DFT results

phosphorus on Al sites in the Al3Sc(111) / Ti-terminated TiN(111) coincidence interface, Γ = 1/0.87 atoms/nm², 1:4 interface supercell, twisted by 0°, TiN lattice strained -3.4% and -3.4%; r²SCAN (remark: not checked against measurements; an idealized interface, with no sites tried inside the TiN); ΔE_seg for the lowest-energy segregation site, bulk Al3Sc substitutional reference (negative = attractive) -0.67 eV
titanium substituting for aluminum at the coincidence interface of Al3Sc(111) with two graphene layers, substituting for Al 0.6 Å from the interface plane, one solute atom per 0.87 nm², matched at 3:16 surface cells, rotated by 30°, graphene strained by 1.8% and 1.8%; r2SCAN+rVV10 (remark: not checked against measurements; an idealized interface, with no sites tried inside the graphene; the solute relaxes over 1 Å off that site); ΔE_seg from a substitutional site in bulk Al3Sc (negative = attractive) 0.15 eV
Zn substituting for Al at the Σ5 (310)[001] symmetric tilt grain boundary in L1_2-Al3Sc, solute swapped for an Al atom 0.9 Å from the plane of the boundary, one per 1.06 nm² of boundary area; r²SCAN (remark: not checked against measurements); ΔE_seg from a substitutional site in bulk Al3Sc (negative = attractive) -0.27 eV
Mn substituting for Al at the coincidence interface of Al3Sc(111) with N-terminated wurtzite AlN(000-1), Γ = 1/1.16 atoms/nm², 4:13 interface supercell, twisted by 13.9°, AlN lattice strained 3.2% and 3.2%; r²SCAN (remark: not checked against measurements; an idealized interface, with no sites tried inside the AlN); ΔE_seg for the lowest-energy segregation site, bulk Al3Sc substitutional reference (negative = attractive) -0.44 eV
Cu in place of Sc at the Al3Sc(111) / TaN(0001) (WC-type, N-terminated) coincidence interface, Γ = 1/0.87 atoms/nm², 1:4 interface supercell, twisted by 0°, TaN lattice strained -1.6% and -1.6%; RPBE (remark: not checked against measurements; an idealized interface, with no sites tried inside the TaN); ΔE_seg for the lowest-energy segregation site, bulk Al3Sc substitutional reference (negative = attractive) -0.37 eV